Computed values

Calculations on MoReTe4 (molybdenum rhenium telluride) [No. 187] with LDA (VWN) yield a density of states within about 0.2 eV of the Fermi energy of 0.641 states/eV per atom and a largest single-site spin moment (m_max) of 0.000 Bohr magnetons.
With PET-OMat-S (machine-learned potential), we obtain for purple plague (AuAl2) [Fm-3m] (+1.6% uniaxial strain along [001]) a lowest optical phonon frequency at Γ (imaginary shown as negative) of 205.1 cm⁻¹.